[PBEsol+DMFT] Zr4NiGaN2 (P-6m2): largest lasting moment of a d shell in the paramagnet = 0.068 μB, largest instantaneous moment of a d shell = 1.032 μB, mass enhancement of the quasiparticles = 1.050
[GW (G₀W₀@HSE06)] ordered Ba1.5Ca0.5HfO4 (P-3m1): theoretical smallest direct gap = 5.776 eV